Computed values

r2SCAN run on W3VC2N2 (R-3m), on the lattice of Ti3VC2N2 finished: density of states within about 0.2 eV of the Fermi energy = 0.564 states/eV per atom
r2SCAN run on Au2Ga (P63/mmc) finished: density of states within about 0.2 eV of the Fermi energy = 0.314 states/eV per atom, c11 = 93.72 GPa, c12 = 102.3 GPa, c13 = 104.6 GPa, c33 = 187.4 GPa, c44 = 56.89 GPa
HSEsol+SOC run on HfB (Cmcm), on the lattice of NbB finished: density of states within about 0.2 eV of the Fermi energy = 0.395 states/eV per atom, Fermi velocity averaged over the Fermi surface = 5.446 10⁵ m/s
HSE06 run on L11-ordered AuCu finished: density of states within about 0.2 eV of the Fermi energy = 0.245 states/eV per atom, Fermi velocity averaged over the Fermi surface = 13.58 10⁵ m/s